WS₂, 2D sheet, cell parameters taken from WSe₂; GGA-PBE; ionization energy: 5.49 eV
ScGe₂SbS₅, 2D sheet, biaxial in-plane strain ε = +1%; HSE (remark: doubtful); ionization energy: 6.70 eV
SnPb₅O₆, 2D sheet; HSE06@PBE (remark: doubtful); ionization energy: 4.88 eV
CdI2, sheet; r²SCAN; ionization energy: 6.70 eV
GaInSe₂, 2D sheet; HSE03 (remark: doubtful); ionization energy: 6.46 eV
InCl₃, 2D sheet; rSCAN; ionization energy: 8.61 eV
InSe, sheet; PW91; ionization energy: 5.99 eV
GeSb₂STe₃, 2D sheet, uniaxial strain εyy = -3%, y in-plane and ⊥ shortest lattice vector; r²SCAN (remark: doubtful); ionization energy: 4.94 eV
GeSe, 2D sheet; HSE06@PBE; ionization energy: 4.38 eV
H2MnO2, sheet, +2% biaxial strain in its plane; r²SCAN; ionization energy: 2.29 eV
WTe₂, 2D sheet, biaxial in-plane strain ε = +1%; GGA-PBE; ionization energy: 4.69 eV
Hf₄SSe₇, 2D sheet; GGA-PBE; ionization energy: 5.61 eV
BiMnSbSe₄, 2D sheet; WC; ionization energy: 4.87 eV
GeSb₂Se₂Te₂, 2D sheet, biaxial in-plane strain ε = +1.2%; HSE06@PBE (remark: doubtful); ionization energy: 6.14 eV
Bi2InSbTe6, sheet, +1% biaxial strain in its plane; HSE (remark: doubtful); ionization energy: 5.54 eV
AgCl, 2D sheet; HSE; ionization energy: 7.80 eV
Cr4S3OBr4, sheet, +2% biaxial strain in its plane; HSE03 (remark: doubtful: the step to a band edge, which was taken from another method's bands, may not hold here); ionization energy: 6.93 eV
Bi₂S₃, 2D sheet; r²SCAN; ionization energy: 6.66 eV
Bi₂Sb₂S₃Te₂Se, 2D sheet; GGA-PBEsol (remark: doubtful); ionization energy: 5.13 eV
SnSe, 2D sheet, biaxial in-plane strain ε = +1.5%; HSE; ionization energy: 4.58 eV
GeS, sheet, +1.5% biaxial strain in its plane; HSE06@PBE; ionization energy: 5.61 eV
CrSBr, 2D sheet; PW91; ionization energy: 5.94 eV
Sn2CO2, sheet, +6% biaxial strain in its plane; r²SCAN; ionization energy: 7.01 eV
PtSe₂, 2D sheet, uniaxial strain εyy = +2.4%, y in-plane and ⊥ shortest lattice vector; GGA-PBE; ionization energy: 5.67 eV